* ZnSiO3 (space group Pnma), (001) surface, 9.6 Å film: HSE06 mean distance to the closest neighbouring atom 1.807 Å, distance between the top and bottom atomic planes of the slab 8.913 Å, shortest interatomic distance d_min 1.669 Å
* Cd3ZnS2Te2 (space group P3m1), (11-20) surface, 8.5 Å film: HSE06 mean distance to the closest neighbouring atom 2.498 Å, distance between the top and bottom atomic planes of the slab 7.590 Å, shortest interatomic distance d_min 2.257 Å
* MgYNiCu (space group F-43m), (110) surface, 11.4 Å film: r2SCAN mean distance to the closest neighbouring atom 2.700 Å, distance between the top and bottom atomic planes of the slab 9.582 Å, shortest interatomic distance d_min 2.604 Å
* CrAl₃(0001) surface (space group P6₃/mmc), 6.8 Å slab: PBEsol mean distance to the closest neighbouring atom 2.640 Å, distance between the top and bottom atomic planes of the slab 4.706 Å, shortest interatomic distance d_min 2.583 Å
* CrFe2Pd8 (space group C2/m), (001) surface, 11.6 Å film: r2SCAN (remark: not the ground state) mean distance to the closest neighbouring atom 2.595 Å, distance between the top and bottom atomic planes of the slab 11.02 Å, shortest interatomic distance d_min 2.458 Å
* RuCo2Ni2 (space group C2/m), (100) surface, 7.2 Å film: PBEsol mean distance to the closest neighbouring atom 2.408 Å, distance between the top and bottom atomic planes of the slab 6.223 Å, shortest interatomic distance d_min 2.383 Å
* SrCuNiP₂(100) surface (space group I4̄m2), 10.0 Å slab: r2SCAN mean distance to the closest neighbouring atom 2.423 Å, distance between the top and bottom atomic planes of the slab 8.361 Å, shortest interatomic distance d_min 2.203 Å
* LaYPS(112̄0) surface (space group R3m), 8.1 Å slab: r2SCAN mean distance to the closest neighbouring atom 2.763 Å, distance between the top and bottom atomic planes of the slab 6.289 Å, shortest interatomic distance d_min 2.651 Å
* V₄AlSe₈(001) surface (space group F4̄3m), 10.1 Å slab: r2SCAN mean distance to the closest neighbouring atom 2.411 Å, distance between the top and bottom atomic planes of the slab 8.191 Å, shortest interatomic distance d_min 2.332 Å
* Fe₅Co₄Ge(100) surface (space group C2/m), 11.5 Å slab: r2SCAN mean distance to the closest neighbouring atom 2.412 Å, distance between the top and bottom atomic planes of the slab 10.33 Å, shortest interatomic distance d_min 2.374 Å
* RbHgBiBr₆(112̄0) surface (space group P312), 14.6 Å slab: r2SCAN mean distance to the closest neighbouring atom 2.749 Å, distance between the top and bottom atomic planes of the slab 14.38 Å, shortest interatomic distance d_min 2.467 Å
* MgSc₃In(001) surface (space group Cmcm), 4.6 Å slab: r2SCAN mean distance to the closest neighbouring atom 3.014 Å, distance between the top and bottom atomic planes of the slab 3.006 Å, shortest interatomic distance d_min 2.990 Å
* BiSbSeTe2 (space group Cm), sheet, 2 layers: r2SCAN+D3(BJ) mean distance to the closest neighbouring atom 2.994 Å, thickness t measured between outermost atomic centres 17.44 Å, average interlayer distance d 10.23 Å
* Sc₃MnAl₃Si₂(101̄0) surface (space group P6̄2m), 11.4 Å slab: r2SCAN (remark: not the ground state) mean distance to the closest neighbouring atom 2.621 Å, distance between the top and bottom atomic planes of the slab 10.26 Å, shortest interatomic distance d_min 2.538 Å
* AuSnBi(110) surface (space group F4̄3m), 9.7 Å slab: r2SCAN mean distance to the closest neighbouring atom 2.829 Å, distance between the top and bottom atomic planes of the slab 8.000 Å, shortest interatomic distance d_min 2.763 Å
* Y₅InTe₄(100) surface (space group I4/m), 9.6 Å slab: r2SCAN mean distance to the closest neighbouring atom 2.988 Å, distance between the top and bottom atomic planes of the slab 9.160 Å, shortest interatomic distance d_min 2.922 Å